Calculated properties

r2SCAN+rVV10 run on 3R-MoS2 (space group R3m), Al on Mo's site finished: distance between Al and its nearest neighbor S in the -3 charge state = 2.38 Å, off-center displacement of Al (charge state -3) = 0.01 Å
r2SCAN+rVV10 run on 2H-tungsten(IV) sulfide (space group #194), Al_{W} finished: distance between Al and its nearest neighbor S in the -3 charge state = 2.38 Å, off-center displacement of Al (charge state -3) = 0.01 Å